At the r2SCAN level, a Zn atom (bonded to 4 O at 1.97 to 2.02 Å) in InGaZnO₄ in a low-density amorphous state at 4.75 g/cm³ (quenched structure 3, no defects) (remark: such values missed their lab check; a learned potential made the glass) shows a ⁶⁷Zn NMR quadrupolar coupling parameter C_Q of 11.0 MHz and an electric field gradient asymmetry parameter of 0.21.